DFT results

Crystal & Case & Functional & Remark & Result \\
\hline
single-layer ZrS2 stacked on polar single-layer CuInP2Se6 & √3×√3 on 1×1 cells, rotated by 30°, the polar layer strained to fit, as the polar layer's dipole switches from away from ZrS2 to toward it & optB86b-vdW & not checked against measurements; rough, as the gap is nearly or fully closed; sensitive to the choice of valence shells & energy change ΔE -0.44 meV/Å^2 \\
1L-GaSe on polar 1L-In2Te3 (α-In2Se3 type) & 2×2 on √3×√3 cells, rotated by 30°, the polar layer strained to fit, as the polar layer's dipole switches from away from GaSe to toward it & r²SCAN+rVV10 & not checked against measurements & energy change ΔE 0.51 meV/Å^2; change in the electric potential rise from the lower to the upper vacuum region 1.935 V; change in ΔEC (EC of GaSe minus EC of the polar layer) -0.930 eV; change in the mean on-site electrostatic potential of GaSe referenced to that of the polar layer 0.941 V \\
monolayer H-WTe2 on a polar monolayer of α-In2Se3 & 2×2 on √3×√3 cells, rotated by 30°, the polar layer strained to fit, as the polar layer's dipole switches from away from H-WTe2 to toward it & optB86b-vdW & not checked against measurements; rough, as the gap is nearly or fully closed; sensitive to the choice of valence shells & energy change ΔE 1.94 meV/Å^2 \\
monolayer GaSe-type AlS on a polar monolayer of α-In2Se3-type Ga2S3 & 1×1 on 1×1 cells, the polar layer strained to fit, as the polar layer's dipole switches from away from GaSe-type AlS to toward it & r²SCAN+rVV10 & not checked against measurements & energy change ΔE 0.47 meV/Å^2; change in the electric potential rise from the lower to the upper vacuum region 3.204 V; change in the conduction band offset (GaSe-type AlS's edge minus the polar layer's) -1.632 eV; change in the mean electrostatic potential at GaSe-type AlS's atoms relative to the polar layer's 1.583 V \\
single-layer GaSe-structured AlTe atop a polar single layer of α-In2Se3-structured In2S3 & 1×1 on 1×1 cells, the polar layer strained to fit, as the polar layer's dipole switches from away from GaSe-type AlTe to toward it & HSE06-D3(BJ) on r²SCAN+rVV10 geometries & not checked against measurements & energy change ΔE 2.32 meV/Å^2; change in the electric potential rise from the lower to the upper vacuum region 2.748 V \\